We ran GGA-PBEsol on TiO₂ crystallized in the anatase phase (coherently strained (101) film, biaxial ε∥ = 0%, I41/amd symmetry) (remark: not checked against measurements) and found that its softest optical mode frequency at Γ (24 atoms per cell, LO-TO splitting not included) is 69 1/cm and its ω_max(Γ) (optical modes, 24-atom cell, no LO-TO splitting) is 807 1/cm. When an anatase cell of 8 TiO₂ units with 2 In and 1 Mo occupying Ti positions (most stable configuration found, fully relaxed cell, P1 symmetry) is calculated with GGA-PBEsol (remark: not checked against measurements), the softest optical mode frequency at Γ (24 atoms per cell, LO-TO splitting not included) is 45 1/cm and the ω_max(Γ) (optical modes, 24-atom cell, no LO-TO splitting) is 888 1/cm. When a rutile cell of 8 TiO₂ formula units with 2 Ti replaced with Al and 1 O atom removed (lowest-energy config. found, (101) film, ε_biaxial = +2%, SG P1) is calculated with GGA-PBEsol (remark: not checked against measurements), the softest optical mode frequency at Γ (23 atoms per cell, LO-TO splitting not included) is 85 1/cm and the ω_max(Γ) (optical modes, 23-atom cell, no LO-TO splitting) is 838 1/cm. We ran GGA-PBEsol on rutile TiO2 with 1 Y for Ti and 1 interstitial Li in 8 formula units (lowest arrangement found, stress-free, space group P1) (remark: not checked against measurements) and found that its softest optical mode frequency at Γ (25 atoms per cell, LO-TO splitting not included) is 60 1/cm and its ω_max(Γ) (optical modes, 25-atom cell, no LO-TO splitting) is 812 1/cm. We ran GGA-PBEsol on r-TiO₂ (rutile phase) ((110) film strained 50% of the way to the lattice of RhO2, space group Cmm2) (remark: not checked against measurements) and found that its softest optical mode frequency at Γ (24 atoms per cell, LO-TO splitting not included) is 30 1/cm and its ω_max(Γ) (optical modes, 24-atom cell, no LO-TO splitting) is 807 1/cm. We ran GGA-PBEsol on SrTiO₃ in the perovskite structure with 1 Na and 1 F substituting for Sr and O, respectively, per 4 f.u. (lowest-energy configuration found, relaxed to zero stress, space group Cm) (remark: not checked against measurements; its symmetry isn't settled) and found that its softest optical mode frequency at Γ (20 atoms per cell, LO-TO splitting not included) is 25 1/cm and its ω_max(Γ) (optical modes, 20-atom cell, no LO-TO splitting) is 833 1/cm. We ran GGA-PBEsol on perovskite SrTiO3 ((111) film at +2% biaxial strain, space group Cc) (remark: not checked against measurements; functionals give different space groups) and found that its softest optical mode frequency at Γ (20 atoms per cell, LO-TO splitting not included) is 36 1/cm and its ω_max(Γ) (optical modes, 20-atom cell, no LO-TO splitting) is 799 1/cm. We ran GGA-PBEsol on rutile TiO2 with 2 Al for Ti and 1 O vacancy in 16 formula units (lowest arrangement found, (101) film strained 50% of the way to the lattice of IrO2, space group P1) (remark: not checked against measurements; the rutile cell can't hold a distortion that may lower it; functionals give different space groups; for one orientation of the dopants) and found that its softest optical mode frequency at Γ (47 atoms per cell, LO-TO splitting not included) is 58 1/cm and its ω_max(Γ) (optical modes, 47-atom cell, no LO-TO splitting) is 886 1/cm. We ran GGA-PBEsol on a rutile cell of 8 TiO₂ formula units with 2 Ti replaced with Ga and 1 O atom removed ((110) film, biaxial strain ε = -2%, minimum-energy configuration among those sampled, Cm space group) (remark: not checked against measurements; for one orientation of the dopants) and found that its softest optical mode frequency at Γ (23 atoms per cell, LO-TO splitting not included) is 59 1/cm and its ω_max(Γ) (optical modes, 23-atom cell, no LO-TO splitting) is 866 1/cm. We ran GGA-PBEsol on rutile TiO2 with 1 Al for Ti and 1 P for Ti in 16 formula units (lowest arrangement found, stress-free, space group P1) (remark: not checked against measurements; the rutile cell can't hold a distortion that may lower it) and found that its softest optical mode frequency at Γ (48 atoms per cell, LO-TO splitting not included) is 60 1/cm and its ω_max(Γ) (optical modes, 48-atom cell, no LO-TO splitting) is 1027 1/cm. When TiO₂ (anatase, 8 f.u.) with Ta on 2 of the Ti sites and N on 2 of the O sites (most stable configuration found, fully relaxed cell, P2221 symmetry) is calculated with GGA-PBEsol (remark: not checked against measurements), the softest optical mode frequency at Γ (24 atoms per cell, LO-TO splitting not included) is 56 1/cm and the ω_max(Γ) (optical modes, 24-atom cell, no LO-TO splitting) is 1002 1/cm. We ran GGA-PBEsol on TiO₂ (rutile phase, 8-f.u. supercell, 3 Ti replaced with Ge) (single SQS, zero stress, space group C2/m) (remark: not checked against measurements) and found that its softest optical mode frequency at Γ (24 atoms per cell, LO-TO splitting not included) is 84 1/cm and its ω_max(Γ) (optical modes, 24-atom cell, no LO-TO splitting) is 806 1/cm. When lutetium-doped TiO₂ anatase (2 Lu in place of titanium and 1 vacant oxygen site in 16 formula units) (most stable configuration found, fully relaxed cell, P1 symmetry) is calculated with GGA-PBEsol (remark: not checked against measurements), the softest optical mode frequency at Γ (47 atoms per cell, LO-TO splitting not included) is 53 1/cm and the ω_max(Γ) (optical modes, 47-atom cell, no LO-TO splitting) is 871 1/cm. We ran GGA-PBEsol on anatase TiO2 with 4 Ge for Ti in 8 formula units (one quasi-random cell, stress-free, space group P2221) (remark: not checked against measurements) and found that its softest optical mode frequency at Γ (24 atoms per cell, LO-TO splitting not included) is 74 1/cm and its ω_max(Γ) (optical modes, 24-atom cell, no LO-TO splitting) is 812 1/cm. We ran GGA-PBEsol on rs-MgO (16-f.u. supercell, 2 Mg replaced with Be) (one quasi-random cell, (001) film at 0% biaxial strain, space group Cm) (remark: not checked against measurements) and found that its softest optical mode frequency at Γ (32 atoms per cell, LO-TO splitting not included) is 197 1/cm and its ω_max(Γ) (optical modes, 32-atom cell, no LO-TO splitting) is 843 1/cm. We ran GGA-PBEsol on a rutile cell of 16 TiO₂ formula units with 2 Ti replaced with Al and 1 O atom removed ((100) film, biaxial strain ε = -1%, minimum-energy configuration among those sampled, Cm space group) (remark: not checked against measurements; the rutile cell can't hold a distortion that may lower it) and found that its softest optical mode frequency at Γ (47 atoms per cell, LO-TO splitting not included) is 28 1/cm and its ω_max(Γ) (optical modes, 47-atom cell, no LO-TO splitting) is 890 1/cm. When r-TiO₂ (rutile phase) ((001) film at 50% of the full misfit strain on WO₂, space group I4̄) is calculated with GGA-PBEsol (remark: not checked against measurements), the softest optical mode frequency at Γ (24 atoms per cell, LO-TO splitting not included) is 49 1/cm and the ω_max(Γ) (optical modes, 24-atom cell, no LO-TO splitting) is 765 1/cm. When Al-substituted rutile TiO₂ with interstitial lithium (16-f.u. supercell, 1 Al_Ti, 1 Li_i) (lowest-energy configuration found, relaxed to zero stress, space group Cm) is calculated with GGA-PBEsol (remark: not checked against measurements; the rutile cell can't hold a distortion that may lower it), the softest optical mode frequency at Γ (49 atoms per cell, LO-TO splitting not included) is 76 1/cm and the ω_max(Γ) (optical modes, 49-atom cell, no LO-TO splitting) is 818 1/cm. We ran GGA-PBEsol on layered perovskite Sr₂TiO₄ (Ruddlesden-Popper) with 1 K in place of Sr and 1 Ta in place of Ti for every 4 formula units (lowest-energy ordering found, stress-free Pmm2 structure) (remark: not checked against measurements) and found that its softest optical mode frequency at Γ (28 atoms per cell, LO-TO splitting not included) is 49 1/cm and its ω_max(Γ) (optical modes, 28-atom cell, no LO-TO splitting) is 886 1/cm. We ran GGA-PBEsol on TiO₂ (rutile phase, 8-f.u. supercell, 1 Ti replaced with Ce) (stress-free, space group Cm) (remark: not checked against measurements) and found that its softest optical mode frequency at Γ (24 atoms per cell, LO-TO splitting not included) is 31 1/cm and its ω_max(Γ) (optical modes, 24-atom cell, no LO-TO splitting) is 790 1/cm. When a perovskite (SrTiO₃)_8 cell with Y occupying 1 and Nb occupying 1 of the Ti positions (most stable configuration found, fully relaxed cell, P1 symmetry) is calculated with GGA-PBEsol (remark: not checked against measurements), the softest optical mode frequency at Γ (40 atoms per cell, LO-TO splitting not included) is 66 1/cm and the ω_max(Γ) (optical modes, 40-atom cell, no LO-TO splitting) is 822 1/cm. When the 8-formula-unit perovskite SrHfO₃ cell containing 2 H in interstitial positions and 1 vacant Sr site (lowest-energy configuration found, zero stress, space group Pm) is calculated with GGA-PBEsol (remark: not checked against measurements), the softest optical mode frequency at Γ (41 atoms per cell, LO-TO splitting not included) is 58 1/cm and the ω_max(Γ) (optical modes, 41-atom cell, no LO-TO splitting) is 3577 1/cm. We ran GGA-PBEsol on a (100) superlattice of rutile TiO2 and HfO2 (5 and 1 cation planes in turn, stress-free, space group P2) (remark: not checked against measurements; the rutile cell can't hold a distortion that may lower it) and found that its softest optical mode frequency at Γ (36 atoms per cell, LO-TO splitting not included) is 54 1/cm and its ω_max(Γ) (optical modes, 36-atom cell, no LO-TO splitting) is 816 1/cm. When perovskite CdZrO3 (stress-free, space group R3c) is calculated with GGA-PBEsol (remark: not checked against measurements), the softest optical mode frequency at Γ (20 atoms per cell, LO-TO splitting not included) is 64 1/cm and the ω_max(Γ) (optical modes, 20-atom cell, no LO-TO splitting) is 738 1/cm. We ran GGA-PBEsol on boron-doped TiO₂ anatase (2 B in place of titanium and 1 vacant oxygen site in 16 formula units) (lowest-energy config. found, stress = 0, SG P1̄) (remark: not checked against measurements) and found that its softest optical mode frequency at Γ (47 atoms per cell, LO-TO splitting not included) is 62 1/cm and its ω_max(Γ) (optical modes, 47-atom cell, no LO-TO splitting) is 1321 1/cm. When TiO₂ (rutile phase, 8-f.u. supercell, 1 Ti replaced with Si) ((110) layer lattice-matched to RuO₂ by in-plane strain, P1 symmetry) is calculated with GGA-PBEsol (remark: not checked against measurements; for one orientation of the dopants), the softest optical mode frequency at Γ (24 atoms per cell, LO-TO splitting not included) is 27 1/cm and the ω_max(Γ) (optical modes, 24-atom cell, no LO-TO splitting) is 813 1/cm. When rutile TiO2 with 1 Zr for Ti in 8 formula units ((001) film at 0% biaxial strain, space group C2/m) is calculated with GGA-PBEsol (remark: not checked against measurements), the softest optical mode frequency at Γ (24 atoms per cell, LO-TO splitting not included) is 30 1/cm and the ω_max(Γ) (optical modes, 24-atom cell, no LO-TO splitting) is 800 1/cm. We ran GGA-PBEsol on rutile TiO2 ((001) film clamped to the lattice of MoO2, space group I-4) (remark: not checked against measurements) and found that its softest optical mode frequency at Γ (24 atoms per cell, LO-TO splitting not included) is 96 1/cm and its ω_max(Γ) (optical modes, 24-atom cell, no LO-TO splitting) is 765 1/cm. We ran GGA-PBEsol on the perovskite modification of BaSnO₃ ((001) film at +3% biaxial strain, space group Fmmm) (remark: not checked against measurements; its symmetry isn't settled) and found that its softest optical mode frequency at Γ (20 atoms per cell, LO-TO splitting not included) is 27 1/cm and its ω_max(Γ) (optical modes, 20-atom cell, no LO-TO splitting) is 694 1/cm. We ran GGA-PBEsol on Sr₂TiO₄ in the Ruddlesden-Popper structure (coherently strained (001) film, biaxial ε∥ = +0.5%, I4/mmm symmetry) (remark: not checked against measurements) and found that its softest optical mode frequency at Γ (28 atoms per cell, LO-TO splitting not included) is 65 1/cm and its ω_max(Γ) (optical modes, 28-atom cell, no LO-TO splitting) is 799 1/cm. When a coherent, periodic (001) multilayer of perovskite-phase SrTiO₃ and BaTiO₃ (1 and 3 cation planes in turn, stress-free, space group Cm) is calculated with GGA-PBEsol (remark: not checked against measurements), the softest optical mode frequency at Γ (40 atoms per cell, LO-TO splitting not included) is 73 1/cm and the ω_max(Γ) (optical modes, 40-atom cell, no LO-TO splitting) is 797 1/cm. When Ruddlesden-Popper Ca2SnO4 (stress-free, space group Pbca) is calculated with GGA-PBEsol (remark: not checked against measurements), the softest optical mode frequency at Γ (28 atoms per cell, LO-TO splitting not included) is 74 1/cm and the ω_max(Γ) (optical modes, 28-atom cell, no LO-TO splitting) is 653 1/cm.